Calculated properties

gas-phase reaction SnMe(OMe)3 → SnMe(OMe)2 + OMe by a collision-limit estimate on PBE0-D3(BJ) (remark: not checked against measurements) -> log₁₀ of the upper-bound high-pressure-limit rate coefficient in s⁻¹ at 200 °C -13.2, log₁₀ of the upper-bound high-pressure-limit rate coefficient in s⁻¹ at 300 °C -7.4, log₁₀ of the upper-bound high-pressure-limit rate coefficient in s⁻¹ at 400 °C -3.4
gas-phase reaction AuBr → Au + Br by a collision-limit estimate on PBE0-D3(BJ) (remark: not checked against measurements) -> log₁₀ of the upper-bound high-pressure-limit rate coefficient in s⁻¹ at 200 °C -13.4, log₁₀ of the upper-bound high-pressure-limit rate coefficient in s⁻¹ at 300 °C -8.6, log₁₀ of the upper-bound high-pressure-limit rate coefficient in s⁻¹ at 400 °C -5.2
gas-phase reaction [GaH2Br]2 → 2 GaH2Br by a collision-limit estimate on CCSD(T)//PBE0-D3(BJ) (remark: not checked against measurements) -> log₁₀ of the upper-bound high-pressure-limit rate coefficient in s⁻¹ at 200 °C 6.7, log₁₀ of the upper-bound high-pressure-limit rate coefficient in s⁻¹ at 300 °C 8.6, log₁₀ of the upper-bound high-pressure-limit rate coefficient in s⁻¹ at 400 °C 10.0
gas-phase reaction GeCl(NH2)3 → GeCl(NH2)2 + NH2 by a collision-limit estimate on r2SCAN-D4//PBE0-D3(BJ) (remark: not checked against measurements) -> log₁₀ of the upper-bound high-pressure-limit rate coefficient in s⁻¹ at 200 °C -18.0, log₁₀ of the upper-bound high-pressure-limit rate coefficient in s⁻¹ at 300 °C -11.6, log₁₀ of the upper-bound high-pressure-limit rate coefficient in s⁻¹ at 400 °C -7.1
gas-phase reaction TiCl3(OiPr) → TiCl2(OiPr) + Cl by a collision-limit estimate on ωB97M(2)//PBE0-D3(BJ) (remark: not checked against measurements) -> log₁₀ of the upper-bound high-pressure-limit rate coefficient in s⁻¹ at 200 °C -26.0, log₁₀ of the upper-bound high-pressure-limit rate coefficient in s⁻¹ at 300 °C -18.5, log₁₀ of the upper-bound high-pressure-limit rate coefficient in s⁻¹ at 400 °C -13.1
the gas-phase reaction In(hfac) → In + hfac, hfac: hexafluoroacetylacetonato by a collision-limit estimate on PBE0-D3(BJ) (remark: not checked against measurements; spin-orbit coupling is treated only roughly) -> log₁₀ of the upper-bound high-pressure-limit rate coefficient in s⁻¹ at 200 °C -27.5, log₁₀ of the upper-bound high-pressure-limit rate coefficient in s⁻¹ at 300 °C -19.7, log₁₀ of the upper-bound high-pressure-limit rate coefficient in s⁻¹ at 400 °C -14.2
gas-phase reaction SiCl(NH2)3 → Si(NH2)3 + Cl by a collision-limit estimate on r2SCAN-D4//PBE0-D3(BJ) (remark: not checked against measurements) -> log₁₀ of the upper-bound high-pressure-limit rate coefficient in s⁻¹ at 200 °C -36.3, log₁₀ of the upper-bound high-pressure-limit rate coefficient in s⁻¹ at 300 °C -27.0, log₁₀ of the upper-bound high-pressure-limit rate coefficient in s⁻¹ at 400 °C -20.4
the gas-phase reaction Zr(CH2tBu)Cl3 → ZrCl3 + CH2tBu by a collision-limit estimate on ωB97M(2)//PBE0-D3(BJ) (remark: not checked against measurements) -> log₁₀ of the upper-bound high-pressure-limit rate coefficient in s⁻¹ at 200 °C -11.7, log₁₀ of the upper-bound high-pressure-limit rate coefficient in s⁻¹ at 300 °C -6.2, log₁₀ of the upper-bound high-pressure-limit rate coefficient in s⁻¹ at 400 °C -2.3
the gas-phase reaction Mn(allyl)2 → Mn(allyl) + allyl by a collision-limit estimate on r2SCAN-D4//PBE0-D3(BJ) (remark: not checked against measurements; a ground state's spin is unsure) -> log₁₀ of the upper-bound high-pressure-limit rate coefficient in s⁻¹ at 200 °C -4.7, log₁₀ of the upper-bound high-pressure-limit rate coefficient in s⁻¹ at 300 °C -0.4, log₁₀ of the upper-bound high-pressure-limit rate coefficient in s⁻¹ at 400 °C 2.6
gas-phase reaction [Sn(NEtMe)2]2 → 2 Sn(NEtMe)2 by a collision-limit estimate on ωB97M(2)//PBE0-D3(BJ) (remark: not checked against measurements) -> log₁₀ of the upper-bound high-pressure-limit rate coefficient in s⁻¹ at 200 °C 5.7, log₁₀ of the upper-bound high-pressure-limit rate coefficient in s⁻¹ at 300 °C 8.2, log₁₀ of the upper-bound high-pressure-limit rate coefficient in s⁻¹ at 400 °C 9.9
the gas-phase reaction TaCl4(OMe) → TaCl3(OMe) + Cl by a collision-limit estimate on r2SCAN-D4//PBE0-D3(BJ) (remark: not checked against measurements) -> log₁₀ of the upper-bound high-pressure-limit rate coefficient in s⁻¹ at 200 °C -25.5, log₁₀ of the upper-bound high-pressure-limit rate coefficient in s⁻¹ at 300 °C -18.1, log₁₀ of the upper-bound high-pressure-limit rate coefficient in s⁻¹ at 400 °C -12.8
the gas-phase reaction Ti(C5Me5)(NEtMe)3 → Ti(C5Me5)(NEtMe)2 + NEtMe by a collision-limit estimate on ωB97M(2)//PBE0-D3(BJ) (remark: not checked against measurements) -> log₁₀ of the upper-bound high-pressure-limit rate coefficient in s⁻¹ at 200 °C -9.2, log₁₀ of the upper-bound high-pressure-limit rate coefficient in s⁻¹ at 300 °C -3.9, log₁₀ of the upper-bound high-pressure-limit rate coefficient in s⁻¹ at 400 °C -0.2
gas-phase reaction AlCl2(hfac) → AlCl2 + hfac, hfac: hexafluoroacetylacetonato by a collision-limit estimate on r2SCAN-D4//PBE0-D3(BJ) (remark: not checked against measurements) -> log₁₀ of the upper-bound high-pressure-limit rate coefficient in s⁻¹ at 200 °C -40.7, log₁₀ of the upper-bound high-pressure-limit rate coefficient in s⁻¹ at 300 °C -29.8, log₁₀ of the upper-bound high-pressure-limit rate coefficient in s⁻¹ at 400 °C -22.2
gas-phase reaction Ge(SH)4 → Ge(SH)3 + SH by a collision-limit estimate on CCSD(T)//PBE0-D3(BJ) (remark: not checked against measurements) -> log₁₀ of the upper-bound high-pressure-limit rate coefficient in s⁻¹ at 200 °C -15.2, log₁₀ of the upper-bound high-pressure-limit rate coefficient in s⁻¹ at 300 °C -9.4, log₁₀ of the upper-bound high-pressure-limit rate coefficient in s⁻¹ at 400 °C -5.3
gas-phase reaction B(NiPr2)3 → B(NiPr2)2 + NiPr2 by a collision-limit estimate on ωB97M(2)//PBE0-D3(BJ) (remark: not checked against measurements) -> log₁₀ of the upper-bound high-pressure-limit rate coefficient in s⁻¹ at 200 °C -21.0, log₁₀ of the upper-bound high-pressure-limit rate coefficient in s⁻¹ at 300 °C -13.4, log₁₀ of the upper-bound high-pressure-limit rate coefficient in s⁻¹ at 400 °C -8.0
gas-phase reaction Ti(SMe)4 → Ti(SMe)3 + SMe by a collision-limit estimate on ωB97M(2)//PBE0-D3(BJ) (remark: not checked against measurements) -> log₁₀ of the upper-bound high-pressure-limit rate coefficient in s⁻¹ at 200 °C -15.2, log₁₀ of the upper-bound high-pressure-limit rate coefficient in s⁻¹ at 300 °C -9.3, log₁₀ of the upper-bound high-pressure-limit rate coefficient in s⁻¹ at 400 °C -5.1